Simulation summary

Task: estimate the r2SCAN+rVV10 result for the removal of one surface atom as GaF3(g) on previously adsorbate-free (10-10) face of GaN loaded with 9.1 HF per square nanometer (0.99 nm^2 surface supercell) (remark: not checked against measurements; a rebuilt layer, which a real surface needn't reach; an upper bound).
Answer: removal energy of the most easily removed site found, with surface species providing any ligands 3.74 eV

Task: estimate the rev-vdW-DF2//r2SCAN+rVV10 result for the removal of one surface atom as ZnF2(g) on wurtzite ZnO(0001) hydroxylated with 5.6 bridging OH per nm², after adsorption of 5.5 HF per nm² (1.08 nm^2 surface supercell) (remark: not checked against measurements; a rebuilt layer, which a real surface needn't reach; an upper bound; the polar slab has an unscreened field).
Answer: removal energy of the most easily removed site found, with surface species providing any ligands 3.82 eV

Task: estimate the RPBE//r2SCAN+rVV10 result for the removal of one surface atom as PF3(g) on initially bare InP(110), after adsorbing 16.3 F per nm² (1.47 nm² cell) (remark: not checked against measurements; a rebuilt layer, which a real surface needn't reach; an upper bound).
Answer: removal energy of the most easily removed site found, with surface species providing any ligands -0.42 eV

Q: What does rev-vdW-DF2//r2SCAN+rVV10 give for the removal of one surface atom as SiBr4(g) on initially bare Si0.5Ge0.5(100), with buckled dimers (p(2×2)), after adsorbing 8.2 Br per nm² (1.23 nm^2 surface supercell) (remark: not checked against measurements; a rebuilt layer, which a real surface needn't reach; an upper bound; one random arrangement of the alloy)?
A: The removal energy of the most easily removed site found, with surface species providing any ligands is 1.93 eV.

Q: What does rev-vdW-DF2//r2SCAN+rVV10 give for the removal of one surface atom as AlF3(g) on initially clean α-Al2O3(0001) surface after adsorption of 7.3 HF molecules per nm² (1.37 nm^2 surface supercell) (remark: not checked against measurements; a rebuilt layer, which a real surface needn't reach; an upper bound)?
A: The removal energy of the most easily removed site found, with surface species providing any ligands is 4.14 eV.

Task: estimate the rev-vdW-DF2//r2SCAN+rVV10 result for the removal of one surface atom as CuH(g) on clean Cu(110) surface after uptake of 22.3 H atoms/nm² (0.72 nm^2 surface supercell) (remark: not checked against measurements; an upper bound).
Answer: removal energy of the most easily removed site found, with surface species providing any ligands 3.06 eV

Task: estimate the rev-vdW-DF2//r2SCAN+rVV10 result for the removal of one surface atom as NF3(g) on TiN(100), starting from the clean surface, with 8.4 N per nm² each exchanged for 3 F (0.71 nm^2 surface supercell) (remark: not checked against measurements; a rebuilt layer, which a real surface needn't reach; an upper bound).
Answer: removal energy of the most easily removed site found, with surface species providing any ligands 16.35 eV

Task: estimate the rev-vdW-DF2//r2SCAN+rVV10 result for the removal of one surface atom as AlH3(g) on clean Al(110) surface after uptake of 26.7 H atoms/nm² (0.90 nm^2 surface supercell) (remark: not checked against measurements; a rebuilt layer, which a real surface needn't reach; an upper bound).
Answer: removal energy of the most easily removed site found, with surface species providing any ligands 1.91 eV

Q: What does r2SCAN+rVV10 give for the removal of one surface atom as RuO3(g) on initially bare Ru(0001), after adsorbing 5.3 O per nm² (0.76 nm² cell) (remark: not checked against measurements; an upper bound)?
A: The removal energy of the most easily removed site found, with surface species providing any ligands is 9.84 eV.

Q: What does rev-vdW-DF2//r2SCAN+rVV10 give for the removal of one surface atom as GeF4(g) on initially bare Ge(100), with buckled dimers (p(2×2)), after adsorbing 6.3 HF per nm² (1.28 nm² cell) (remark: not checked against measurements; a rebuilt layer, which a real surface needn't reach; an upper bound)?
A: The removal energy of the most easily removed site found, with surface species providing any ligands is 2.66 eV.

Q: What does RPBE//r2SCAN+rVV10 give for the removal of one surface atom as SiCl2(g) on silicon (100) surface, initially bare with p(2×2) buckled dimers, with 1.7 × 10¹⁴ Cl atoms/cm² adsorbed (1.18 nm^2 surface supercell) (remark: not checked against measurements; an upper bound)?
A: The removal energy of the most easily removed site found, with surface species providing any ligands is 4.22 eV.

Q: What does r2SCAN+rVV10 give for the removal of one surface atom as TaF5(g) on rearranged OH-terminated amorphous Ta2O5 after adsorption of 6.3 HF/nm² (1.27 nm^2 surface supercell) (remark: not checked against measurements; a rebuilt layer, which a real surface needn't reach; an upper bound; one patch of a glass that a learned potential made)?
A: The removal energy of the most easily removed site found, with surface species providing any ligands is 5.85 eV.

Task: estimate the HSE06//r2SCAN+rVV10 result for the removal of one surface atom as H2O(g) on HF/fluorinated In2O3(111) (bixbyite, 4.5 HF per nm² adsorbed on a surface with 3.4 bridging F per nm²) (1.78 nm^2 surface supercell) (remark: not checked against measurements; a rebuilt layer, which a real surface needn't reach; an upper bound).
Answer: removal energy of the most easily removed site found, with surface species providing any ligands 0.95 eV

Q: What does RPBE//r2SCAN+rVV10 give for the removal of one surface atom as MoCl3(g) on clean Mo(110) surface after uptake of 14.3 Cl atoms/nm² (0.84 nm^2 surface supercell) (remark: not checked against measurements; a rebuilt layer, which a real surface needn't reach; an upper bound)?
A: The removal energy of the most easily removed site found, with surface species providing any ligands is 0.08 eV.

Q: What does rev-vdW-DF2//r2SCAN+rVV10 give for the removal of one surface atom as WO(g) on clean W(110) surface after uptake of 28.3 O atoms/nm² (0.85 nm^2 surface supercell) (remark: not checked against measurements; a rebuilt layer, which a real surface needn't reach; an upper bound)?
A: The removal energy of the most easily removed site found, with surface species providing any ligands is 10.31 eV.

Q: What does r2SCAN+rVV10 give for the removal of one surface atom as InF3(g) on rearranged OH-bearing amorphous InGaZnO4 slab with 3.4 F atoms per nm² in place of OH (1.16 nm^2 surface supercell) (remark: not checked against measurements; an upper bound; one patch of a glass that a learned potential made)?
A: The removal energy of the most easily removed site found, with surface species providing any ligands is 6.29 eV.

Q: What does r2SCAN+rVV10 give for the removal of one surface atom as H2O(g) on bixbyite-type Y2O3(111) prehydroxylated with 3.1 OH/nm² in bridge sites, after uptake of 2.1 HF/nm² (1.94 nm^2 surface supercell) (remark: not checked against measurements; an upper bound)?
A: The removal energy of the most easily removed site found, with surface species providing any ligands is 1.72 eV.

Task: estimate the HSE06//r2SCAN+rVV10 result for the removal of one surface atom as HfF4(g) on m-HfO2(-111), initially bare, θ(HF) = 6.9 nm⁻² (1.31 nm^2 surface supercell) (remark: not checked against measurements; a rebuilt layer, which a real surface needn't reach; an upper bound).
Answer: removal energy of the most easily removed site found, with surface species providing any ligands 5.64 eV

Q: What does r2SCAN+rVV10 give for the removal of one surface atom as SiF4(g) on rearranged form of amorphous Si3N4 with F and NH, after replacing 0.9 N per nm² by 3 F each (1.16 nm^2 surface supercell) (remark: not checked against measurements; an upper bound; one patch of a glass that a learned potential made)?
A: The removal energy of the most easily removed site found, with surface species providing any ligands is 5.79 eV.

Task: estimate the rev-vdW-DF2//r2SCAN+rVV10 result for the removal of one surface atom as Rh(g) on clean Rh(111) surface after uptake of 16.1 H atoms/nm² (0.75 nm^2 surface supercell) (remark: not checked against measurements; an upper bound; r2SCAN+rVV10's magnetism here may be an artefact).
Answer: removal energy of the most easily removed site found, with surface species providing any ligands 7.21 eV

Q: What does r2SCAN+rVV10 give for the removal of one surface atom as H2O(g) on m-ZrO2(-111), initially bare, θ(HBr) = 5.3 nm⁻² (1.33 nm^2 surface supercell) (remark: not checked against measurements; a rebuilt layer, which a real surface needn't reach; an upper bound)?
A: The removal energy of the most easily removed site found, with surface species providing any ligands is 1.44 eV.

Task: estimate the rev-vdW-DF2//r2SCAN+rVV10 result for the removal of one surface atom as IrH(g) on clean Ir(111) surface after uptake of 5.2 H atoms/nm² (0.76 nm^2 surface supercell) (remark: not checked against measurements; an upper bound).
Answer: removal energy of the most easily removed site found, with surface species providing any ligands 8.58 eV

Q: What does r2SCAN+rVV10 give for the removal of one surface atom as AlCl3(g) on (0001)-oriented AlN with NH2 (θ = 0.75) and NH3 (θ = 0.25) on separate top Al atoms, after Cl-for-NH2 substitution at an areal density of 9.0 × 10¹⁴ cm⁻² (1.00 nm^2 surface supercell) (remark: not checked against measurements; an upper bound; the polar slab has an unscreened field)?
A: The removal energy of the most easily removed site found, with surface species providing any ligands is 4.81 eV.

Task: estimate the rev-vdW-DF2//r2SCAN+rVV10 result for the removal of one surface atom as SiF4(g) on HF-modified hydroxylated α-cristobalite SiO2(101), starting from 4.9 single silanols per nm² and adsorbing 4.9 HF per nm² (1.63 nm^2 surface supercell) (remark: not checked against measurements; an upper bound).
Answer: removal energy of the most easily removed site found, with surface species providing any ligands 4.62 eV

Task: estimate the RPBE//r2SCAN+rVV10 result for the removal of one surface atom as TiF4(g) on restructured pre-fluorinated rutile TiO2(110) carrying terminal and bridge-bonded F, following adsorption of 7.0 HF molecules per nm² (1.15 nm^2 surface supercell) (remark: not checked against measurements; a rebuilt layer, which a real surface needn't reach; an upper bound; sensitive to the slab's thickness).
Answer: removal energy of the most easily removed site found, with surface species providing any ligands 0.03 eV